Simulation summary

Q: What does GGA-PBEsol give for a (001)-oriented surface of MoRh2 (#62) (4.1-Å-thick slab)?
A: The DOS within ~0.2 eV of EF is 1.071 states/eV per atom.

Task: estimate the GGA-PBEsol result for a (001)-oriented surface of Ba4In2O (#141) (7.6-Å-thick slab).
Answer: DOS within ~0.2 eV of EF 0.931 states/eV per atom